First-principles data

- K2NiTe (space group Cmcm): r²SCAN+rVV10 density 3.72 g/cm³, energy above competing phases 441 meV/atom, cohesive energy 2.78 eV/atom
- rhombohedral RbScS2 (space group R-3m): r²SCAN density 3.32 g/cm³, energy above competing phases -44 meV/atom, cohesive energy 4.67 eV/atom
- tetragonal Ta2N3 (space group P-4m2): GGA-PBEsol density 13.29 g/cm³, states at Fermi level 0.20 per eV per atom
- orthorhombic CaPdGa2 (space group Cmcm): r²SCAN density 6.27 g/cm³, energy above competing phases 6 meV/atom, cohesive energy 3.67 eV/atom, states at Fermi level 0.42 per eV per atom